DFT results

Compound	Space group	Method	Calculated minimum direct band gap [eV]	measured
BaO	P63/mmc	HISS	4.094	BaO (NaCl type, Fm-3m): smallest direct gap 3.98 eV (single crystal, 2 K, direct gap at X point)